- Br5 Cl1 Cs1 In1 Zn1 (P1, no. 1): DFT-HSE06 calculated energy gap 4.02 eV
- As2 Fe1 O1 (Pmc2₁, no. 26), uniaxially strained by -3.6% along [100]: HSE06+D3(BJ) calculated energy gap 1.83 eV
- Si (Ia-3), at 2 GPa: modified Tersoff (force field) lowest optical phonon frequency at Γ (imaginary shown as negative) -103.6 1/cm
- LaNiC₂ (lanthanum nickel carbide) (Amm2, no. 38): PET-OMAD-S (machine-learned potential) V/N 13.6 A^3/atom
- Sc2AlF9 (P-3m1), -0.8% biaxial strain in the (0001) plane: DFT-PBEsol lowest optical phonon frequency at Γ (imaginary shown as negative) 52.43 1/cm, average high-frequency dielectric constant 2.160, isotropically averaged refractive index n(λ → ∞) 1.470, extraordinary minus ordinary refractive index 0.008
- Ni5 V1 (Cmmm, no. 65): DFT-r2SCAN lowest optical phonon frequency at Γ (imaginary shown as negative) 181.3 1/cm
- InAl2AsPSb (C2): revPBE0 G_Hill 36.19 GPa, Hill-averaged Young's modulus 91.63 GPa, highest zone-center phonon frequency of the computed cell 389.0 1/cm, Poisson's ratio (Voigt–Reuss–Hill average) 0.266, hardness (Vickers, empirical estimate) 5.465 GPa, isotropic aggregate VP 5.183 km/s
- Ag2 Sb1 Ti1 (P4/mmm, no. 123), cell parameters taken from TiCu₂Sb: DFT-r2SCAN resistivity–mean free path product in the basal plane 11.83 10⁻¹⁶ Ω m², product of resistivity and electron mean free path along the c direction 20.92 10⁻¹⁶ Ω m²
- delafossite ScCuO₂ (R-3m, no. 166), uniaxially strained by -1.6% along [1-100]: SevenNet-0 (machine-learned potential) ΔE vs. the undeformed cell 1.468 meV per atom, longitudinal stress in uniaxial tension (+) or compression (−) -2.234 GPa
- Zn2FeH6 (Fm-3m): DFT-PBEsol volumetric mass density 5.447 g/cm³, average nearest-neighbor distance ⟨dNN⟩ 1.682 Å, a 6.170 Å, average of the 12 shortest interatomic distances from the Zn site 2.182 Å
- Ag₃PS₄ (silver thiophosphate) (Pmn2₁, no. 31), +1% equibiaxial strain in (001): DFT-r2SCAN (remark: without LO-TO splitting) top zone-centre optical mode 530 1/cm
- Cd2 Hg2 S5 Zn1 (I-4m2, no. 119): DFT-r2SCAN (remark: without LO-TO splitting) top zone-centre optical mode 295 1/cm
- NaCl-type indium monotelluride, (111)-plane biaxial strain: +2.4%, cell clamped out of plane: DFT-r2SCAN (remark: without LO-TO splitting) top zone-centre optical mode 69 1/cm
- Sc₂O₂S (scandium oxysulfide) (P-3m1, no. 164): PBEsol on HSE06 bands + spin-orbit coupling 300 K electron mobility averaged over x, y and z 60.86 cm2/V·s, basal-plane electron mobility at 300 K 67.07 cm2/V·s, electron mobility (∥ c, 300 K) 48.42 cm2/V·s, mean mobility of electrons parallel to the strained plane at T = 300 K 67.07 cm2/V·s, out-of-plane electron mobility at 300 K under in-plane strain 48.42 cm2/V·s, orientation-averaged mobility of holes at 300 K 26.00 cm2/V·s
- NiB (nickel monoboride) (Cmcm, no. 63), uniaxially strained by -3% along [010]: DFT-HSE06 lowest optical phonon frequency at Γ (imaginary shown as negative) 211.7 1/cm
- In1 Na2 O4 Y1 (P2/m, no. 10): DFT-r2SCAN me* 0.34 m_e